DFT (r2SCAN) predicts that stannite copper magnesium tin sulfide has an orientationally averaged clamped-ion permittivity of 7.72.

DFT (r2SCAN) gives GaNbF₆ (P312) an orientationally averaged clamped-ion permittivity of 2.54.

DFT (r2SCAN) predicts that Cu2ZnSnSeS3 (P1) has an orientationally averaged clamped-ion permittivity of 10.09.

DFT (r2SCAN) gives Ba₃Nb₆Si₄O₂₆ (P6̄2m) an orientationally averaged clamped-ion permittivity of 4.23.

r²SCAN+rVV10 and r²SCAN gives Ag₃PSe₄ (I4̄2m) an orientationally averaged clamped-ion permittivity of 8.89.

DFT (r2SCAN) predicts that In4GeS4 (Pa-3) has an orientationally averaged clamped-ion permittivity of 7.39.

DFT (r2SCAN) gives Ga3BN4 (Cm) an orientationally averaged clamped-ion permittivity of 5.39.

r²SCAN+rVV10 and r²SCAN gives AgMg₂InSe₄ (Cm) an orientationally averaged clamped-ion permittivity of 5.92.

r²SCAN+rVV10 and r²SCAN gives Ag2GeTe2S (Cmc21) an orientationally averaged clamped-ion permittivity of 11.96.

When BaZr(BO3)2 (phase not stated) is measured, the static permittivity is 7 (ceramic, commercial LTCC product). DFT (r2SCAN) predicts that barium zirconium borate (R3̄) has an orientationally averaged clamped-ion permittivity of 3.30, a mean static relative permittivity ε_s of 13.4, an average polar optical phonon energy ħω_po of 56 meV and a mean phonon frequency of 61 meV.

r²SCAN+rVV10 and r²SCAN predicts that Ag₂In₂Te₃Se (C2) has an orientationally averaged clamped-ion permittivity of 9.49.

DFT (r2SCAN) predicts that HoNiBi (F-43m) has an orientationally averaged clamped-ion permittivity of 19.85.